DFT results

With r2SCAN+rVV10, we obtain for the reaction O-AlEt2* + H → O-AlEt* + C2H6 (ligand's removal by a hydrogen atom; following O-H* + AlEt3 → O-AlEt2* + C2H6; the grafted Al is bonded to one O and one OH of the surface) on α-cristobalite SiO2(101) at a hydroxyl coverage of 4.9 nm⁻² (one OH per silanol Si) (1.63 nm² supercell) a saddle-point distance R(H···C) of the bond formed in the reaction of 1.50 Å, a saddle-point distance R(Al···C) of the bond broken in the reaction of 2.15 Å and a lower limit on νi of the TS imaginary mode of 1168 cm-1.
With r2SCAN+rVV10, we obtain for a lone Cu adatom on the Ir-alloyed Al(111) surface, with Ir in 25% of top-layer sites (remark: a lower site may have been missed; the adatom is metastable, as it's lower once it enters or rearranges the surface; the adatom is partly embedded, or the surface buckles under it; probably depends on the cell's size; the added element's arrangement is assumed) a nearest-neighbour distance to Al at the preferred adsorption site of 2.40 Å, an adatom z coordinate at its ground-state site, with the clean surface's topmost atom at z = 0 of 0.73 Å and a magnitude of the Hirshfeld atomic spin population N↑ − N↓ of the adatom at the minimum-energy site of 0.00 μ_B.